Computed values

Within DFT (PBEsol), gamma-ZrH in P42/mmc (+1.5% shear strain between [001] and [100]) is found to have a mean distance to the nearest neighbour of 2.023 Å, a shortest distance from Zr to its first shell of neighbours of 2.023 Å and a longest distance from Zr to its first shell of neighbours of 2.028 Å. Within DFT (PBEsol), hexagonal Ta$_2$MoN$_3$ in P$\bar{6}$m2, no. 187 (on the lattice of W2MoN3) is found to have a mean distance to the nearest neighbour of 2.175 Å and a mean distance from the Ta site to its 6 nearest neighbours of 2.184 Å. orthorhombic TaMo in Cmmm, no. 65 (on the lattice of WMo) was studied in DFT (PBEsol), where its mean distance to the nearest neighbour equals 2.720 Å and its mean distance from the Ta site to its 8 nearest neighbours equals 2.721 Å. tetragonal TiSiO$_4$ (titanium orthosilicate) in I$\bar{4}$m2, no. 119 was studied in DFT (r2SCAN), where its mean distance to the nearest neighbour equals 1.649 Å and its mean distance from the Ti site to its 4 nearest neighbours equals 1.801 Å. Within DFT (PBEsol), fluorite-type strontium dichloride in Fm$\bar{3}$m, no. 225 (-4.5% uniaxial strain along [111], other dimensions held) is found to have a mean distance to the nearest neighbour of 2.895 Å, a shortest distance from Cl to its first shell of neighbours of 2.895 Å and a longest distance from Cl to its first shell of neighbours of 2.961 Å. Within DFT (PBEsol), B32 LiZn (+3.6% shear strain between [001] and [110]) is found to have a mean distance to the nearest neighbour of 2.576 Å, a shortest distance from Li to its first shell of neighbours of 2.571 Å and a longest distance from Li to its first shell of neighbours of 2.674 Å. Within DFT (PBEsol), 4H-Ag in P63/mmc (-4.5% biaxial strain in the (0001) plane, other dimensions held) is found to have a mean distance to the nearest neighbour of 2.725 Å, a shortest distance from Ag to its first shell of neighbours of 2.725 Å and a longest distance from Ag to its first shell of neighbours of 2.838 Å. rhombohedral RbLaSe$_2$ in R$\bar{3}$m, no. 166 (on the lattice of RbLaS2) was studied in DFT (PBEsol), where its mean distance to the nearest neighbour equals 3.025 Å and its mean distance from the Se site to its 3 nearest neighbours equals 2.940 Å. Within DFT (PBEsol), rhombohedral Zn$_3$Ga$_2$ in R$\bar{3}$m, no. 166 (on the lattice of Li3Ga2) is found to have a mean distance to the nearest neighbour of 2.640 Å and a mean distance from the Zn site to its 14 nearest neighbours of 2.843 Å. cubic VH$_2$ (vanadium dihydride) in Fm$\bar{3}$m, no. 225 (on the lattice of NbH2) was studied in DFT (PBEsol), where its mean distance to the nearest neighbour equals 1.956 Å and its mean distance from the V site to its 8 nearest neighbours equals 1.956 Å. Within DFT (PBEsol), zinc-blende cadmium(II) telluride (+3.6% biaxial strain in the (001) plane, other dimensions held) is found to have a mean distance to the nearest neighbour of 2.883 Å, a shortest distance from Te to its first shell of neighbours of 2.883 Å and a longest distance from Te to its first shell of neighbours of 2.883 Å. tetragonal NbWSi$_4$ in P4/mmm, no. 123 (on the lattice of VWSi4) was studied in DFT (PBEsol), where its mean distance to the nearest neighbour equals 2.571 Å and its mean distance from the Nb site to its 10 nearest neighbours equals 2.600 Å.